DFT results

gas-phase ion-pair formation e⁻ + SiF2(NHMe) → SiF(NHMe)⁺ + F⁻ + e⁻ by CCSD(T)//ωB97X-D3(BJ) (remark: not checked against measurements) → thermochemical threshold at 0 K 10.21 eV
the gas-phase dissociative ionization e⁻ + AlF2 → AlF + F⁺ + 2 e⁻ by r2SCAN-D4//ωB97X-D3(BJ) (remark: not checked against measurements) → thermochemical threshold at 0 K 22.32 eV
gas-phase dissociative ionization e⁻ + SiMe3(OtBu) → SiMe2(OtBu)⁺ + CH3 + 2 e⁻ by r2SCAN-D4//ωB97X-D3(BJ) (remark: not checked against measurements) → thermochemical threshold at 0 K 9.45 eV
formation of the PH₃⁺/ZnCl₂⁻ ion pair in electron collisions with free ZnCl₂(PH₃) molecules by B2GP-PLYP-D3(BJ)//ωB97X-D3(BJ) (remark: not checked against measurements) → thermochemical threshold at 0 K 9.05 eV
gas-phase dissociative electron attachment e⁻ + Mg(OH)(OMe) → Mg(OMe)⁻ + OH by PBE0-D3(BJ)//ωB97X-D3(BJ) (remark: not checked against measurements) → thermochemical threshold at 0 K 3.21 eV
gas-phase EI fragmentation InHF₂ + e⁻ → [InHF]⁺ + F + 2e⁻ by PBE0-D3(BJ)//ωB97X-D3(BJ) (remark: not checked against measurements) → thermochemical threshold at 0 K 12.32 eV
gas-phase EI fragmentation SiBr₂I₂ + e⁻ → [SiBrI₂]⁺ + Br + 2e⁻ by B2GP-PLYP-D3(BJ)//ωB97X-D3(BJ) (remark: not checked against measurements) → thermochemical threshold at 0 K 10.87 eV
fragmentation of a free Ca(OH) molecule into Ca⁺ + OH⁻ by inelastic electron scattering by ωB97M-V//ωB97X-D3(BJ) (remark: not checked against measurements) → thermochemical threshold at 0 K 8.35 eV
gas-phase dissociative ionization e⁻ + Me2SO → CH3S(O)CH2 + H⁺ + 2 e⁻, parent molecule: dimethyl sulfoxide by PBE0-D3(BJ)//ωB97X-D3(BJ) (remark: not checked against measurements) → thermochemical threshold at 0 K 17.79 eV
gas-phase dissociative electron attachment e⁻ + CuCp(OH2) → CuCp⁻ + H2O by B2GP-PLYP-D3(BJ)//ωB97X-D3(BJ) (remark: not checked against measurements; a structure keeps a stray imaginary mode) → thermochemical threshold at 0 K 0.08 eV
gas-phase DI process e⁻ + BCl₂(NH₃) → 2e⁻ + BCl₂⁺ + NH₃ by CCSD(T)//ωB97X-D3(BJ) (remark: not checked against measurements) → thermochemical threshold at 0 K 8.41 eV
DEA reaction of an isolated Co(SiH₃) molecule yielding Co⁻ and neutral SiH₃ by B2GP-PLYP-D3(BJ)//ωB97X-D3(BJ) (remark: not checked against measurements) → thermochemical threshold at 0 K 1.64 eV
OH⁻ formation from PtO(OH) by gas-phase DEA with loss of neutral PtO by ωB97M-V//ωB97X-D3(BJ) (remark: not checked against measurements) → thermochemical threshold at 0 K 1.66 eV
gas-phase dissociative ionization e⁻ + BH3(SMe2) → BH2(SMe2)⁺ + H + 2 e⁻ by ωB97M-V//ωB97X-D3(BJ) (remark: not checked against measurements) → thermochemical threshold at 0 K 9.84 eV
gas-phase dissociative electron attachment e⁻ + Zn(OSiMe3)2 → Zn(OSiMe3)⁻ + OSiMe3 by B2GP-PLYP-D3(BJ)//ωB97X-D3(BJ) (remark: not checked against measurements) → thermochemical threshold at 0 K 2.62 eV
SiH₃O + O⁺ + 2e⁻ channel in the electron ionization of gas-phase SiH₃OO, parent molecule: silylperoxyl radical by CCSD(T)//ωB97X-D3(BJ) (remark: not checked against measurements) → thermochemical threshold at 0 K 16.09 eV
the gas-phase dissociative electron attachment e⁻ + SeCl(NCO) → Se(NCO) + Cl⁻ by PBE0-D3(BJ)//ωB97X-D3(BJ) (remark: not checked against measurements) → thermochemical threshold at 0 K -1.00 eV
gas-phase ion-pair formation e⁻ + Si(nBu)Cl3 → Si(nBu)Cl2⁺ + Cl⁻ + e⁻ by B2GP-PLYP-D3(BJ)//ωB97X-D3(BJ) (remark: not checked against measurements) → thermochemical threshold at 0 K 7.98 eV
gas-phase dissociative ionization e⁻ + MoCpH(CO) → MoCp(CO) + H⁺ + 2 e⁻ by r2SCAN-D4//ωB97X-D3(BJ) (remark: not checked against measurements; a ground state's spin is unsure) → thermochemical threshold at 0 K 16.29 eV
electron-attachment-induced PH₃ loss from gas-phase YCl₃(PH₃) giving YCl₃⁻ by r2SCAN-D4//ωB97X-D3(BJ) (remark: not checked against measurements) → thermochemical threshold at 0 K -0.75 eV
the gas-phase dissociative electron attachment e⁻ + RuFCl2 → RuCl2 + F⁻ by PBE0-D3(BJ)//ωB97X-D3(BJ) (remark: not checked against measurements) → thermochemical threshold at 0 K 0.05 eV
gas-phase dissociative ionization e⁻ + Fe(CO)3(NMe3) → Fe(CO)3⁺ + NMe3 + 2 e⁻ by B2GP-PLYP-D3(BJ)//ωB97X-D3(BJ) (remark: not checked against measurements; spin-contaminated) → thermochemical threshold at 0 K 8.35 eV
the gas-phase dissociative electron attachment e⁻ + AlH3(OH2) → AlH2(OH2) + H⁻ by PBE0-D3(BJ)//ωB97X-D3(BJ) (remark: not checked against measurements) → thermochemical threshold at 0 K 2.92 eV
electron-impact dissociative attachment of YH₂(NH₂) gas forming YH(NH₂) and H⁻ by ωB97M-V//ωB97X-D3(BJ) (remark: not checked against measurements) → thermochemical threshold at 0 K 2.39 eV
dissociative electron capture by gaseous ReS₃ to give ReS₂⁻ and atomic sulfur by r2SCAN-D4//ωB97X-D3(BJ) (remark: not checked against measurements) → thermochemical threshold at 0 K 2.84 eV
gas-phase dissociative electron attachment e⁻ + iPr-fmd → CH3CHNCHNCH(CH3)2 + CH3⁻, parent molecule: the neutral radical of the N,N'-diisopropylformamidinato ligand by PBE0-D3(BJ)//ωB97X-D3(BJ) (remark: not checked against measurements) → thermochemical threshold at 0 K 1.30 eV
gas-phase dissociative ionization e⁻ + AlMe(CF3) → Al(CF3)⁺ + CH3 + 2 e⁻ by B2GP-PLYP-D3(BJ)//ωB97X-D3(BJ) (remark: not checked against measurements) → thermochemical threshold at 0 K 10.44 eV
the gas-phase ion-pair formation e⁻ + W(OH) → W⁺ + OH⁻ + e⁻ by r2SCAN-D4//ωB97X-D3(BJ) (remark: not checked against measurements; a ground state's spin is unsure) → thermochemical threshold at 0 K 10.33 eV
CF + Cl⁺ + 2e⁻ channel in the electron ionization of gas-phase CFCl by ωB97M-V//ωB97X-D3(BJ) → thermochemical threshold at 0 K 16.45 eV
gas-phase dissociative electron attachment e⁻ + GaMe3(PH3) → GaMe2(PH3) + CH3⁻ by CCSD(T)//ωB97X-D3(BJ) (remark: not checked against measurements) → thermochemical threshold at 0 K 3.22 eV
electron-attachment-induced NH₃ loss from gas-phase SiCl₃(NH₃) giving SiCl₃⁻ by PBE0-D3(BJ)//ωB97X-D3(BJ) (remark: not checked against measurements) → thermochemical threshold at 0 K -2.44 eV
gas-phase dissociative electron attachment e⁻ + Ti(MeCp)F3 → Ti(MeCp)F2⁻ + F by B2GP-PLYP-D3(BJ)//ωB97X-D3(BJ) (remark: not checked against measurements; a ground state's spin is unsure) → thermochemical threshold at 0 K 4.97 eV